DFT results

Q: What does HSE06 on r2SCAN+rVV10 geometries give for Y-substituted AlN in the rocksalt structure (Y cation-site fraction 16.7%) (stress-free, Al40Y8N48 SQS supercell, one configuration) (remark: the same calculation in r2SCAN+rVV10 missed its lab check)?
A: The E − Ewz is 415.9 meV per formula unit.

Q: What does PBEsol ΔSCF on r2SCAN geometries give for Rh on Zr's site in monoclinic ZrO2 (P21/c) (charge -3, atom: Rh with 4 O at 1.99 to 2.09 Å and 1 Zr at 2.72 Å, part of the defect) (remark: such values missed their lab check, which had only other elements)?
A: The Rh 3d BE shift referenced to the rhodium-on-zirconium defect with charge -1 is -2.69 eV.